Calculated properties

formula; symmetry; case; functional; remark; result
lead magnesium tin telluride PbMgSnTe3; Imm2; -; MACE-MPA-0 (machine-learned potential); -; V/N 31.8 Å³/atom
ordered Ba0.5Sr0.5Au2; Immm; -; BEEF-vdW; -; V/N 28.5 Å³/atom
Ca2AuB; R3m; -; rev-vdW-DF2; -; "electronic density of states near the Fermi level (within about 0.2 eV) 0.714 states/eV per atom; avg. Fermi velocity v_F 3.615 10⁵ m/s"
Zn4SeSPo2; I-4; +1% axial strain in the [110] direction; DFT (r2SCAN); without LO-TO splitting; highest Γ-point phonon frequency 277 cm⁻¹
Mg2Rb2H4ClF; I4/mmm; -; r2SCANh; -; calculated minimum direct band gap 3.306 eV
Zr2Ru; I4/mmm; -; DFT (PBEsol); -; "electronic density of states near the Fermi level (within about 0.2 eV) 0.936 states/eV per atom; avg. Fermi velocity v_F 3.447 10⁵ m/s; VRH shear modulus G 65.59 GPa; Hill-averaged Young's modulus 171.7 GPa; elastic constant C11 274.4 GPa; elastic constant C12 97.50 GPa"
Al3P2As; P3m1; -; rMGGAC; -; conduction-band effective mass 0.33 mₑ
PtSnS2Se2; C2/m; +0.8% axial strain in the [001] direction; rVV10; -; "strain energy 0.453 meV/atom; tension-positive uniaxial stress 0.791 GPa"